DFT results

Holes in HfZrO4 (P21) was studied in PBEsol on HSE06 bands+SOC, where its maximum phonon energy equals 98 meV.